Calculated properties

DFT-r2SCAN predicts that an O atom (bonded to 1 In, 1 Ga and 1 Zn; 3.60 Å from the defect) at interstitial H (charge -1; as H on metal; nearest metals In at 1.9 Å, In at 2.0 Å, Ga at 2.7 Å, Ga at 2.8 Å and Zn at 3.0 Å) in InGaZnO4 (amorphous, quench rate = 3 K/ps) (remark: not checked against measurements; a learned potential made the glass; usually not the lowest form at this charge; without the cell's charged background, about 0.2 eV higher per unit of positive charge; with the core hole its sign may differ) has an O 1s BE shift (initial state only) vs. mean O BE of the defect-free film of -0.15 eV and an initial-state contribution to the O 1s binding energy shift, referenced to the same atom with no defect present of 0.06 eV.
transition-state theory on r²SCAN+rVV10 predicts that the reaction O-MoCl4* + GeH4 → O-MoHCl3* + GeH3Cl (ligand swap with a co-reactant; following O-H* + MoCl5 → O-MoCl4* + HCl; the grafted Mo is bonded to one O of the surface) on low-cristobalite SiO2(101) with 4.9 single silanol groups per square nanometre (1.63 nm² cell) (remark: not checked against measurements) has a log₁₀ of the rate of crossing the barrier from the gas, per free site, in s⁻¹, at p = 1 Torr and T = 100 °C of -6.5, a log₁₀ of the rate of crossing the barrier from the gas, per free site, in s⁻¹, at p = 1 Torr and T = 200 °C of -4.7, a log₁₀ of the rate of crossing the barrier from the gas, per free site, in s⁻¹, at p = 1 Torr and T = 300 °C of -3.5, a log₁₀ of the rate of crossing the barrier from the gas, per free site, in s⁻¹, at p = 1 Torr and T = 400 °C of -2.6 and a log10(k/s⁻¹) from the adsorbed state at 100 °C of 1.9.